First-principles data

- zinc-blende SiGe (F-43m), Cd on Si's site, an ordered alloy, net spin 1 μB at charge -1 and 0 μB at charge -2: r2SCAN meta-GGA (remark: less sure for a partly filled level) configuration coordinate displacement ΔQ for the -1/-2 transition 0.98 amu^½ Å, largest single-atom relaxation between charge states -1 and -2 0.04 angstrom
- ferroelectric orthorhombic HfO2, complex of substitutional N on the O site and H in an interstitial position (N_O–H_i), charge -2, at a 4-fold site of O, C1 symmetry, local vibrational mode: the 2nd highest of 3: RPBE at r²SCAN's lattice ω_harm 1250 cm^-1
- pristine p(2×2)-reconstructed Si(100) with buckled dimers, O atom (bonded to C, and to Si of the surface; O-C 1.20 Å, O-surface Si 1.95 Å) of intact adsorbed Mo(CO)6, coverage 0.85 per nm²: HSE06 ΔSCF on r²SCAN+rVV10 geometries (remark: its lab check passed, but had no case like this; at best metastable, as a reacted form is lower; less sure, as electrons probably drifted into a level that the hole pulls down) O 1s core-electron binding energy (CEBE) from the adsorbate-free substrate's vacuum level on a scale anchored to one measured line 538.66 eV
- the reaction Mo(CH2CHCH2)2* + O* → Mo(CH2CHCH2)(CH2CHCH)* + OH* on Mo(110): rev-vdW-DF2 (remark: this method puts whole depositions too far uphill) ΔrE for separately adsorbed species 1.09 eV
- H_i defect in amorphous In-Ga oxide, cation ratio In:Ga = 3:1, 180-atom sample no. 1: DD-PBE0 + transition-state theory with r²SCAN prefactors (remark: a learned potential made the glass; the activation energy is too high, to judge by measurements) log₁₀(D / cm² s⁻¹) in charge state +1 at 100 °C -18.0, log₁₀(D / cm² s⁻¹) in charge state +1 at 200 °C -14.5, log₁₀(D / cm² s⁻¹) in charge state +1 at 300 °C -12.2, log₁₀(D / cm² s⁻¹) in charge state +1 at 400 °C -10.6
- Te1 Zn1, substitutional Ge on the Zn site (Ge_Zn): r²SCAN+rVV10 no. of unpaired e⁻ (charge +2) 0.0, no. of unpaired e⁻ (charge +1) 1, no. of unpaired e⁻ (charge 0) 0.0, no. of unpaired e⁻ (charge -2) 0.0, local magnetic moment on the Ge atom in charge state +1, within its PAW sphere 0.14 μ_B
- bare AlN (10-10) substrate, Cl atom (bonded to Ti, and to Al of the surface; one of 4 alike) of intact adsorbed TiCl4, coverage 1.08 per nm²: r²SCAN ΔSCF on r²SCAN+rVV10 geometries (remark: not checked against measurements; partly dissociated, with a bond stretched by over 18%) Cl 2p3/2 binding energy shift relative to Cl bonded to Ti in gas-phase TiCl4 -1.98 eV, Cl 2p3/2 initial-state shift vs. Ti-bound Cl in TiCl4(g) -0.85 eV, electronic relaxation part of the chlorine 2p3/2 XPS shift, referenced to Cl attached to Ti in TiCl4 vapour -1.13 eV
- organosilica glass (SiCOH) with Si:CH3 = 3:1 (model composition Si30C10O55H30), one H2O molecule, at one cell's bottleneck, centred 1.13 Å from the nearest atom of the undisturbed glass, closest contact H to O 1.84 Å: rev-vdW-DF2 on r²SCAN+rVV10 geometries (remark: not checked against measurements; the glass is a bond-switching model) percolation barrier for permeation through the glass, measured from the free gas 0.16 eV, percolation barrier for diffusion through the glass, measured from the deepest site 0.57 eV